{"formula": "RuIr8As23", "sg": "#6", "xc": "DFT-r2SCAN", "volume [Å³ per atom]": 19.3}
{"formula": "Y6In2N (111) surface", "sg": "#225", "xc": "DFT-r2SCAN", "work function [eV]": 3.58}
{"formula": "Sr2Cu2HfSe5", "sg": "#12", "xc": "r2SCAN+rVV10", "shear modulus [GPa]": 29, "Young's modulus [GPa]": 74}
{"formula": "Pd7SnSb2 (116) surface", "sg": "#139", "xc": "DFT-r2SCAN", "surface energy [J/m²]": 1.02}
{"formula": "full-Heusler Ni2MnSn", "xc": "DFT-r2SCAN", "energy of the cheapest swap of two unlike atoms [eV]": 1.25}
{"formula": "Bi6TeO12", "sg": "#148", "xc": "DFT-HSE06", "calculated band gap [eV]": 3.59}
{"formula": "BaNd2CoO5", "sg": "Immm", "case": "species: H2 H2O", "xc": "r2SCAN+U", "energy given off on taking up H2 [eV per molecule]": 1.38, "mass that the first step takes up as H2 [%]": 0.36, "energy given off on taking up H2O [eV per molecule]": 1.28, "mass that the first step takes up as H2O [%]": 6.4}
{"formula": "W31Rh", "sg": "#225", "xc": "DFT-r2SCAN", "magnetic moment [μB per atom]": 0.00}
{"formula": "Co2TaGa", "sg": "Fm-3m", "case": "no spin", "xc": "DFT-r2SCAN", "formation energy [eV per atom]": -0.20}
{"formula": "CrMn2AlB4", "sg": "#47", "xc": "DFT-r2SCAN", "formation energy [eV per atom]": -0.40}
{"formula": "NaRuAs", "sg": "#129", "xc": "DFT-r2SCAN", "formation energy [eV per atom]": -0.51}
{"formula": "Ca6HfO8", "sg": "Fm-3m", "case": "(100) surface", "xc": "the study of adsorption in HSE06+D4 (starting from r2SCAN's structures)", "adsorption energy of F by HSE06+D4 [eV]": -1.154}